Within DFT (PBE), K2PtCl6-type Rb$_2$HfCl$_6$ is found to have a bulk modulus B of 10 GPa. B1 InN was studied in GFN1-xTB (tight binding), where its bulk modulus B equals 124 GPa. As measured, InN (Fm-3m) has a bulk modulus of 170 GPa (rocksalt).